Simulation summary

compound  symmetry  case  method  result  experimental value
Cs₃Na₂Au₃S₄  P2/m, #10  -  r²SCAN+rVV10  density 5.19 g/cm3; cohesive energy of the solid 3.29 eV/atom  -
KTlCl₄  I4₁/a, #88  -  r²SCAN+rVV10  density 3.62 g/cm3; decomposition energy (negative if stable) -4 meV/atom; cohesive energy of the solid 2.84 eV/atom  -
SbBO₃  Pna2₁, #33  -  r²SCAN+D4  density 4.40 g/cm3; decomposition energy (negative if stable) 53 meV/atom  -
LiZn₂AlS₄  Pmn2₁, #31  -  DFT-PBE  density 3.02 g/cm3; decomposition energy (negative if stable) 5 meV/atom; cohesive energy of the solid 3.49 eV/atom  -
SrMnO3  Pm-3m  -  r²SCAN+U+rVV10  density 5.83 g/cm3; decomposition energy (negative if stable) 31 meV/atom  -
LaCd₂  P6/mmm, #191  -  DFT-r2SCAN  density 7.48 g/cm3; decomposition energy (negative if stable) -53 meV/atom; cohesive energy of the solid 2.44 eV/atom; N(EF) 0.77 per eV per atom  -
BaSrBi  I4/mmm, #139  -  DFT-r2SCAN  density 5.60 g/cm3; decomposition energy (negative if stable) -15 meV/atom; cohesive energy of the solid 3.05 eV/atom; N(EF) 0.20 per eV per atom  -
CuNi4O5  Cmcm  -  r²SCAN+rVV10  density 6.90 g/cm3; decomposition energy (negative if stable) 15 meV/atom; cohesive energy of the solid 4.92 eV/atom  -
Cu₂CdO₂  I4̄2d, #122  -  DFT-r2SCAN  density 6.22 g/cm3; decomposition energy (negative if stable) 107 meV/atom; cohesive energy of the solid 3.61 eV/atom  -
Ca₇Mn₃F₂₀  R3̄m, #166  -  r²SCAN+U  density 3.56 g/cm3; decomposition energy (negative if stable) 14 meV/atom  -
Tl₂Hg₃Se₄  P2/c, #13  -  r²SCAN+rVV10  density 8.56 g/cm3; cohesive energy of the solid 2.28 eV/atom  -
Lu2Pt3Au3  R-3m  -  DFT-r2SCAN  density 17.83 g/cm3; cohesive energy of the solid 5.35 eV/atom; N(EF) 0.42 per eV per atom  -
La₃HfAs₅  P6₃/mcm, #193  NM calculation  DFT-r2SCAN  density 7.41 g/cm3; cohesive energy of the solid 5.08 eV/atom; N(EF) 0.218 per eV per atom  -
UPTe  I4/mmm, #139  -  DFT-PBE  density 9.30 g/cm3; decomposition energy (negative if stable) 2 meV/atom; cohesive energy of the solid 4.82 eV/atom; N(EF) 1.24 per eV per atom  -
V₂O₅  Cc, #9  -  DFT-r2SCAN  density 2.27 g/cm3; decomposition energy (negative if stable) 42 meV/atom; cohesive energy of the solid 5.80 eV/atom  V2O5 (Pmmn): cohesive energy = 5.68 eV per atom (atomization enthalpy at 298 K, from measured heats, thermochemical cycle); V2O5 (orthorhombic, Pmmn): density = 3.36 g/cm³
RuPS  P21/c  -  DFT-PBE  density 5.91 g/cm3; decomposition energy (negative if stable) -67 meV/atom; cohesive energy of the solid 5.10 eV/atom  density = 6.04 g/cm³ (arsenopyrite type, 298 K, X-ray density)
Be₂AlF₇  C2/m, #12  -  DFT-r2SCAN  density 2.14 g/cm3; decomposition energy (negative if stable) 33 meV/atom; cohesive energy of the solid 5.35 eV/atom  -
BaReO₄Br  Pmn2₁, #31  -  DFT-r2SCAN  density 5.65 g/cm3; decomposition energy (negative if stable) -23 meV/atom; cohesive energy of the solid 5.48 eV/atom  -
TiTaC₂  P6₃/mmc, #194  -  DFT-r2SCAN  density 9.89 g/cm3; decomposition energy (negative if stable) 93 meV/atom; cohesive energy of the solid 7.77 eV/atom; N(EF) 0.45 per eV per atom  -
NaMn₂O₄  C2/m, #12  -  r²SCAN+U  density 4.34 g/cm3; N(EF) 0.38 per eV per atom  -
Hg₃TeS₂  C2, #5  -  r²SCAN+rVV10  density 8.30 g/cm3; decomposition energy (negative if stable) 25 meV/atom; cohesive energy of the solid 2.00 eV/atom  -
BiMnO(PO₄)  P2₁/c, #14  -  r²SCAN+U  density 5.77 g/cm3; decomposition energy (negative if stable) -11 meV/atom  -
LiInSn₅  I4̄m2, #119  -  DFT-r2SCAN  density 5.44 g/cm3; cohesive energy of the solid 2.99 eV/atom; N(EF) 0.06 per eV per atom  -
Ba₂SiO₃S  R3̄m, #166  -  DFT-PBE  density 4.00 g/cm3; cohesive energy of the solid 5.53 eV/atom  -